Computed values

InAlAs2/a-Y0.8Ti0.2O1.6 interface
functional: r²SCAN
remark: a learned potential made the glass; this method failed its lab check
insulator density: 4.732 g/cm³
insulator's optical permittivity: 3.959

CdI2/MoSSe heterobilayer
functional: r2SCAN+rVV10 with HSE06 band edges
electron barrier from the lower sheet into the upper: 0.084 eV

Ti3Pt5/ZnO(0001) Schottky contact
functional: r2SCAN with HSE06 band edges
remark: this method failed its lab check
electron barrier: -0.66 eV
hole barrier: 3.15 eV

Pnma GeSe(100) on I4/mmm Li2CN2(101)
functional: r2SCAN+rVV10
work of separation: 0.35 J/m²
shortest distance across: 2.86 Å
interface dipole: 0.43 eV

Fm-3m ZrB12(110) on F-43m InAs(110)
functional: r2SCAN+rVV10
shortest distance across: 2.04 Å
interface dipole: 0.76 eV

I-42d CuInS2(110) on P-4m2 Ga2AsP(112) [zincblende (110)], fit 2
functional: r2SCAN+rVV10
remark: not checked against measurements
valence offset (film less substrate): 0.08 eV
conduction offset (film less substrate): -0.96 eV

amorphous Al0.9Ba0.1O1.05N0.26 on GaN
functional: r2SCAN with hybrid band edges
remark: a learned potential made the glass
hole barrier: -0.152 eV

Yb/Ga2AsP(001) Schottky contact
functional: r2SCAN with HSE06 band edges
remark: this method failed a lab check: a barrier's change between two contacts on one III–V crystal; this method failed a lab check: a barrier's change between two nitrides or other such compounds on Si or Ge
electron barrier: 0.53 eV
hole barrier: 1.28 eV